Calculated properties

MnSnSr2O6 (space group P4/mmm) was studied in r2SCAN (remark: not the ground state), where its maximum local spin moment equals 2.871 μ_B.